Formula; Case; Theory; Bond length from Mo to F [Å]; Shortest bond length from Mo to water [Å]; Longest bond length from Mo to water [Å]
aqueous [MoF(H2O)5]²⁺ ion; six-coordinate octahedral, total spin 3/2; B3LYP-D4/C-PCM with no outer waters; 1.970; 2.151; 2.182